DFT results

Within RPBE//r²SCAN+rVV10, the reaction O-H* + O-Hf(NMe2)3* → (O)2Hf(NMe2)2* + HNMe2 (later ligand exchange; following O-H* + Hf(NMe2)4 → O-Hf(NMe2)3* + HNMe2; the grafted Hf is bonded to one O and one OH of the surface) on amorphous Ta2O5 with 4.7 OH per nm² (1.27 nm² cell) (remark: r2SCAN+rVV10 missed its lab check on barriers; one patch of a glass that a learned potential made; the starting surface has a lower form) is found to have a kinetic barrier, largest minimum-to-TS energy rise of 1.08 eV and a barrier for the back reaction of the adsorbed products of 1.32 eV.

The reaction B(C2H5)3(g) + H* → B(C2H5)2* + C2H6(g) (exchange with a surface group; the molecule's C atom bonds to the surface group's H atom, and the rest of the molecule stays on the surface) at a surface Al atom on H-covered AlN(0001) (three-quarter H coverage of the outermost atoms, 1.00 nm² cell) was studied in r²SCAN+rVV10 (remark: not checked against measurements), where its activation energy from the adsorbed state equals 1.33 eV, its barrier height measured from the separated reactants equals 0.30 eV, its transition-state energy relative to the adsorbed products equals 0.98 eV and its overall ΔE‡ including the desorption step (greatest rise from any state to any that follows it) equals 1.33 eV.

The etch step (*Si)Si(OH)3 + H2O(g) → *SiH + Si(OH)4(g) (H2O breaking the last Si-Si back bond; once the site has reacted with 2 H2O) on H/Si(110) at a coverage of one H on every top-layer Si atom (computational cell spanning 1.25 nm² in the surface plane) was studied in r²SCAN+rVV10 (remark: this method missed its lab check on barriers), where its activation energy from the adsorbed state equals 1.14 eV and its energy of the transition state with respect to the infinitely separated reactants equals 0.63 eV.

The reaction O-AlMe(OiPr)* + H2O → O-Al(OH)(OiPr)* + CH4 (co-reactant's ligand exchange; following O-H* + AlMe2(OiPr) → O-AlMe(OiPr)* + CH4; the grafted Al is bonded to one O and one OH of the surface) on hydroxylated m-HfO<sub>2</sub>(-111) with 2.3 terminal and 2.3 bridging OH groups per nm² (cell cross-section 1.31 nm² parallel to the surface) was studied in rev-vdW-DF2//r²SCAN+rVV10 (remark: r2SCAN+rVV10 missed its lab check on barriers; a higher saddle may lie on the way; the barrier may be largely the molecule's release from another site), where its activation energy from the adsorbed state equals 1.74 eV, its E<sub>TS</sub> − E(separated reactants) equals 0.49 eV and its barrier for the back reaction of the adsorbed products equals 2.06 eV.

The reaction O-Sn(NMe2)(OH)2* + H2O → O-Sn(OH)3* + HNMe2 (co-reactant's ligand exchange; following O-H* + Sn(NMe2)4 → O-Sn(NMe2)3* + HNMe2 and then O-Sn(NMe2)3* + H2O → O-Sn(NMe2)2(OH)* + HNMe2 and then O-Sn(NMe2)2(OH)* + H2O → O-Sn(NMe2)(OH)2* + HNMe2; the grafted Sn is bonded to one O of the surface) on α-cristobalite SiO<sub>2</sub>(101) with a single-silanol density of 4.9 nm⁻² (calculated in a cell of 1.63 square nanometers) was studied in rev-vdW-DF2//r²SCAN+rVV10 (remark: r2SCAN+rVV10 missed its lab check on barriers), where its activation energy from the adsorbed state equals 0.18 eV, its barrier height measured from the separated reactants equals -0.47 eV, its transition-state energy relative to the adsorbed products equals 0.77 eV and its overall ΔE‡ including the desorption step (greatest rise from any state to any that follows it) equals 1.20 eV.

The reaction Ta-N + H2 → Ta-H + H-N of one molecule with one Ta-N bond in Ta<sub>3</sub>N<sub>5</sub> (amorphous) (attack at the Ta of one TaN6 unit, on a typical 2.15 Å bond whose leaving N is shared by 4 Ta at 77°, 103° and 163° to it) was studied in r²SCAN+rVV10 (remark: barely checked against measurements; a learned potential made the glass; other bonds change too; probably about 0.2 eV too low, to judge by coupled cluster on molecules; the search is unsure in glasses with a metal; the attacked bond doesn't fully break), where its activation energy E<sub>a</sub> from the lowest-energy pre-reaction state at the bond equals 0.15 eV.

Within rev-vdW-DF2//r²SCAN+rVV10, the etch step (*Ge)(*Si)GeH2 → the surface without it + GeH2(g) (GeH2 leaving; once the site has reacted with 1 H2) on Si0.5Ge0.5(100)-(2×1), with one H on each dimer atom (at the Ge that starts bonded to H at 1.53, H at 1.54, Si at 2.39 and Ge at 2.43 Å, whose 2.39 Å bond breaks, whose 2.43 Å bond breaks, 1.22 nm² cell) (remark: r2SCAN+rVV10 missed its lab check on barriers; no saddle was found; one random arrangement of the alloy) is found to have an E<sub>a</sub> of 3.58 eV.

Within ωB97M-V//r²SCAN+rVV10, the ligand transfer F* + In(CH3)3 → CH3* + InF(CH3)2, which hands CH3 to a top Mg atom (originally bonded to 5 F) on (110) surface of MgF<sub>2</sub> (simulation cell with a 1.58 nm² cross-section parallel to the surface) (remark: r2SCAN+rVV10 missed its lab check on barriers; no saddle was found; the ligand ends on another atom) is found to have an activation energy from the adsorbed state of 2.91 eV.

The reaction Cl(g) + H* → HCl(g) (abstraction by a radical) at a surface Si atom on H-covered 4H-SiC(11-20) (1.07 nm² cell) was studied in RPBE//r²SCAN+rVV10 (remark: r2SCAN+rVV10 missed its lab check on barriers; a barrierless path may exist; a lower path may exist; other bonds change too), where its reaction barrier referenced to the starting point of the path equals 0.41 eV, its E<sub>TS</sub> − E(separated reactants) equals -0.22 eV, its barrier for the back reaction of the adsorbed products equals 0.67 eV and its E<sub>a</sub>,overall incl. desorption (largest energy increase from any state to a later one) equals 0.41 eV.

The reaction W-O + HCl → W-Cl + H-O of one molecule with one W-O bond in WO<sub>3</sub> (amorphous) (at the bond with the lowest-energy activated complex found) was studied in r²SCAN+rVV10 (remark: barely checked against measurements; a learned potential made the glass; its cells are open ones, with large voids; probably about 0.2 eV too low, to judge by coupled cluster on molecules; the search is unsure in glasses with a metal; the molecule may have easier ways to react; the attacked bond doesn't fully break), where its activation energy E<sub>a</sub> from the lowest-energy pre-reaction state at the bond equals 0.20 eV.

The etch step HF(g) → F (on 1 Mo) + H (on 1 N) (HF splitting its H-F bond, starting over Mo and N) on adsorbate-free β-Mo<sub>2</sub>N(001) (simulation cell with a 1.44 nm² cross-section parallel to the surface) was studied in rev-vdW-DF2//r²SCAN+rVV10 (remark: not checked against measurements; its electronic state is in doubt; r2SCAN+rVV10's magnetism here may be an artefact; the surface is metastable, as it has a lower form), where its activation energy from the adsorbed state equals 0.10 eV, its E<sub>TS</sub> − E<sub>separated</sub> reactants equals -0.29 eV and its backward reaction barrier equals 0.77 eV.

Within r²SCAN+rVV10, the reaction NH2* + H2O2 → OOH* + NH3 (surface group's replacement) on amorphous Si3N4 with 4.3 NH2 and 4.3 NH per nm² (1.16 nm² cell) (remark: not checked against measurements; its edge-sharing tetrahedra may be unusually reactive; one patch of a glass that a learned potential made) is found to have an activation energy from the adsorbed state of 1.14 eV, a barrier height measured from the separated reactants of 0.08 eV and a transition-state energy relative to the adsorbed products of 0.93 eV.

Within RPBE//r²SCAN+rVV10, the reaction O-H* + ZrCl4 → O-ZrCl3* + HCl (first ligand exchange) on hydroxylated hexagonal La<sub>2</sub>O<sub>3</sub>(0001) at a coverage of 10.0 OH per nm² (cell cross-section 1.20 nm² parallel to the surface) (remark: r2SCAN+rVV10 missed its lab check on barriers; a higher saddle may lie on the way) is found to have a ΔE‡ (from an intermediate) of 0.84 eV, an E<sub>TS</sub> − E(separated reactants) of -1.12 eV, a reverse barrier from an intermediate of 0.94 eV and an E<sub>a</sub>,overall incl. desorption (largest energy increase from any state to a later one) of 0.84 eV.

The etch step (*Ge)2(*GeI)GeI + HF(g) → (*Ge)2(*GeI)GeF + HI(g) (HF replacing I) on (2×1)-reconstructed Ge(100) carrying one I on every dimer atom (simulation cell with a 1.28 nm² cross-section parallel to the surface) was studied in r²SCAN+rVV10 (remark: this method missed its lab check on barriers), where its activation energy from the adsorbed state equals 1.20 eV, its E<sub>TS</sub> − E<sub>separated</sub> reactants equals 0.97 eV and its E<sub>TS</sub> − E<sub>products</sub>(ads) equals 0.84 eV.

Within RPBE//r²SCAN+rVV10, the reaction C2H5* + H* → C2H6(g) (recombinative desorption) at two bonded surface atoms (In-C2H5 and Sb-H) on otherwise clean (110)-oriented InSb surface (cell cross-section 1.80 nm² parallel to the surface) (remark: r2SCAN+rVV10 missed its lab check on barriers) is found to have an E<sub>a</sub> of 1.23 eV and a barrier for the back reaction of the adsorbed products of 2.25 eV.

The reaction NH3(g) → NH2* + H* (dissociative adsorption; NH2 goes to the Ga atom and H to the N atom) at two bonded surface atoms (bare Ga and bare N) on bare GaN(10-10) slab with one Si replacing the nearest like top-layer atom that is not bonded to the active site (cell cross-section 1.32 nm² parallel to the surface) was studied in rev-vdW-DF2//r²SCAN+rVV10 (remark: r2SCAN+rVV10 missed its lab check on barriers; the adsorbed state is at another site), where its activation energy from the adsorbed state equals 1.15 eV.

Within RPBE//r²SCAN+rVV10, the ligand transfer F* + Al(CH3)2(OCH3) → OCH3* + AlF(CH3)2, which hands OCH3 to a top Zr atom (originally bonded to 6 F) on β-ZrF<sub>4</sub> (100) surface (simulation cell with a 1.54 nm² cross-section parallel to the surface) (remark: r2SCAN+rVV10 missed its lab check on barriers; a higher saddle may lie on the way; a lower path may exist) is found to have an activation energy from the adsorbed state of 0.60 eV, an E<sub>TS</sub> − E<sub>separated</sub> reactants of -0.45 eV and an E<sub>TS</sub> − E<sub>products</sub>(ads) of 0.37 eV.

Within ωB97M-V//r²SCAN+rVV10, the reaction AsH2C(CH3)3(g) + CH3* → AsHC(CH3)3* + CH4(g) (exchange with a surface group; the molecule's H atom bonds to the surface group's C atom, and the rest of the molecule stays on the surface) at a surface In atom on otherwise clean (110)-oriented InAs surface (neighbouring As site occupied by H, cell area 1.57 nm²) (remark: not checked against measurements) is found to have an activation energy from the adsorbed state of 1.34 eV, an E<sub>TS</sub> − E(separated reactants) of 0.25 eV and a barrier for the back reaction of the adsorbed products of 1.65 eV.

Within r²SCAN+rVV10, the etch step Cl2(g) → Cl (on 1 Al) + Cl (on 1 O), with the surface's O-Al formed (Cl2 breaking its Cl-Cl bond) on bare α-Al2O3(0001) (1.37 nm² cell) (remark: not checked against measurements) is found to have an activation energy from the adsorbed state of 0.40 eV, an E<sub>TS</sub> − E<sub>separated</sub> reactants of -0.27 eV and a backward reaction barrier of 0.69 eV.

The etch step SF6(g) → 2 F (each on 1 In) + SF4 (near the surface, with no covalent bond to it) (SF6 breaking its S-F bond) on clean InP(110) (simulation cell with a 1.47 nm² cross-section parallel to the surface) was studied in rev-vdW-DF2//r²SCAN+rVV10 (remark: not checked against measurements; a spin crossing wasn't calculated), where its activation energy from the adsorbed state equals 0.59 eV, its E<sub>TS</sub> − E<sub>separated</sub> reactants equals 0.37 eV and its overall barrier (largest rise from any state to a later one) equals 0.59 eV.

Within r²SCAN on r²SCAN+rVV10 geometries, the reaction Ti-O + H2S → Ti-SH + H-O of one molecule with one Ti-O bond in TiO<sub>2</sub> (amorphous) (at one 2.08 Å bond selected for low transition-state and product energies, attacked Ti coordinated by 5 O, leaving O by 2 Ti, Ti–O–Ti angle 143°) (remark: barely checked against measurements; a learned potential made the glass; other bonds change too; probably about 0.2 eV too low, to judge by coupled cluster on molecules; the search is unsure in glasses with a metal; includes the molecule's move from another atom, where it may react more easily; the attacked bond doesn't fully break) is found to have an activation energy E<sub>a</sub> from the lowest-energy pre-reaction state at the bond of 0.40 eV.

The reaction PH3(g) → PH2* + H* (dissociative adsorption; PH2 goes to the N atom and H to the In atom) at two bonded surface atoms (bare In and bare N) on clean InN (10-10) facet (cell cross-section 1.61 nm² parallel to the surface) was studied in rev-vdW-DF2//r²SCAN+rVV10 (remark: r2SCAN+rVV10 missed its lab check on barriers), where its activation energy from the adsorbed state equals 0.77 eV, its E<sub>TS</sub> − E(separated reactants) equals -0.40 eV and its backward reaction barrier equals 1.57 eV.

Within rev-vdW-DF2 on r²SCAN+rVV10 geometries, the reaction Si-O + HF → Si-F + H-O of one molecule with one Si-O bond in amorphous Y2Si2O7 (at one 1.64 Å bond picked as typical, with the attacked Si bonded to 4 O, and the leaving O to 2 Si at an angle of 134° to the bond) (remark: barely checked against measurements; a learned potential made the glass; other bonds change too; probably about 0.2 eV too low, to judge by coupled cluster on molecules; the search is unsure in glasses with a metal; includes the molecule's move from another atom, where it may react more easily; leaves out any barrier to the bond's final parting) is found to have an activation energy E<sub>a</sub> from the lowest-energy pre-reaction state at the bond of 0.10 eV.

Within r²SCAN+rVV10, the etch step *AsH2 + *AsH → *As + AsH3(g) (AsH3 forming from AsH2 and a neighbouring AsH; once the site has reacted with 3 HF) on clean GaAs(110) surface (computational cell spanning 1.35 nm² in the surface plane) (remark: not checked against measurements; a higher saddle may lie on the way; the initial surface may have a lower form; the reference surface relaxed to a lower form; the saddle covers only a later part of the step) is found to have an E<sub>a</sub> of 1.66 eV.

Within HSE06-D3(BJ)//r²SCAN+rVV10, the reaction N2H4(g) + C2H5* → N2H3* + C2H6(g) (exchange with a surface group; the molecule's H atom bonds to the surface group's C atom, and the rest of the molecule stays on the surface) at a surface Ga atom on otherwise clean (10-10)-oriented GaN surface (neighbouring N site occupied by H, cell area 1.32 nm²) (remark: not checked against measurements) is found to have an activation energy from the adsorbed state of 2.06 eV, an E<sub>TS</sub> − E(separated reactants) of -0.05 eV and a barrier for the back reaction of the adsorbed products of 0.80 eV.

Within rev-vdW-DF2//r²SCAN+rVV10, the reaction Si(OEt)4 → Si(OEt)3* + OEt* (dissociative adsorption) on clean TiN(100) (cell cross-section 1.16 nm² parallel to the surface) (remark: r2SCAN+rVV10 missed its lab check on barriers; a higher saddle may lie on the way; crowded by its periodic images) is found to have an activation energy from the adsorbed state of 1.23 eV, an E<sub>TS</sub> − E(separated reactants) of -1.05 eV, a backward reaction barrier of 0.61 eV and an overall energy barrier (largest rise from any state to a later one) of 1.23 eV.

The reaction AlMe2* → AlMe* + Me* (further dissociation; following AlMe3 → AlMe2* + Me*; the grafted Al is bonded to three Cu of the surface) on bare Cu(111) (0.88 nm² cell) was studied in RPBE//r²SCAN+rVV10 (remark: not checked against measurements), where its E<sub>a</sub> equals 0.78 eV and its backward reaction barrier equals 0.29 eV.

The reaction Si-O + CH3OH → Si-OCH3 + H-O of one molecule with one Si-O bond in hydrogen-free a-SiOC containing 9 at.% carbon (Si<sub>42</sub>C<sub>10</sub>O<sub>64</sub> cell) (one representative site, d(Si–O) = 1.67 Å, ∠Si–O–Si = 131°, attacked Si bound to 3 O + 1 C, leaving O to 2 Si) was studied in r²SCAN+rVV10 (remark: barely checked against measurements; the glass is a bond-switching model; other bonds change too; probably about 0.2 eV too low, to judge by coupled cluster on molecules; includes the molecule's move from another atom, where it may react more easily), where its activation energy E<sub>a</sub> from the lowest-energy pre-reaction state at the bond equals 2.44 eV.

Within ωB97M-V//r²SCAN+rVV10, the reaction CH3* + H* → CH4(g) (recombinative desorption) at two bonded surface atoms (Al-CH3 and As-H) on otherwise clean GaAs(110) (1.35 nm² cell) (remark: r2SCAN+rVV10 missed its lab check on barriers; a higher saddle may lie on the way) is found to have an E<sub>a</sub> of 1.72 eV and a barrier for the back reaction of the adsorbed products of 1.78 eV.

The reaction NH3(g) → NH2* + H* (dissociative adsorption; NH2 goes to the Al atom and H to the As atom) at two bonded surface atoms (bare Al and bare As) on clean (110) AlAs (calculated in a cell of 1.36 square nanometers) was studied in rev-vdW-DF2//r²SCAN+rVV10 (remark: r2SCAN+rVV10 missed its lab check on barriers), where its activation energy from the adsorbed state equals 1.78 eV, its barrier height measured from the separated reactants equals 0.17 eV and its ΔE‡_rev equals 0.48 eV.

Within HSE06-D3(BJ)//r²SCAN+rVV10 with a ωB97M-V cluster correction, the etch step (*C)3CH + H2O(g) → (*C)2CH(OH) + *CH (H2O breaking the C-C back bond) on H-terminated diamond(111), one H per top-layer C atom (computational cell spanning 0.88 nm² in the surface plane) (remark: r2SCAN+rVV10 missed its lab check on barriers) is found to have an activation energy from the adsorbed state of 6.74 eV, an energy of the transition state with respect to the infinitely separated reactants of 6.64 eV, a ΔE‡_rev of 1.21 eV and an overall energy barrier (largest rise from any state to a later one) of 6.74 eV.

The reaction Mg(C5H5)2(g) + H* → MgC5H5* + C5H6(g) (exchange with a surface group; the molecule's C atom bonds to the surface group's H atom, and the rest of the molecule stays on the surface) at a surface P atom on H-covered, 2×2-reconstructed GaP(001) surface (every dimer bearing a single H, lateral cell area of 1.18 nm²) was studied in rev-vdW-DF2//r²SCAN+rVV10 (remark: not checked against measurements), where its activation energy from the adsorbed state equals 0.64 eV, its E<sub>TS</sub> − E(separated reactants) equals -0.01 eV, its barrier for the back reaction of the adsorbed products equals 0.12 eV and its E<sub>a</sub>,overall incl. desorption (largest energy increase from any state to a later one) equals 0.74 eV.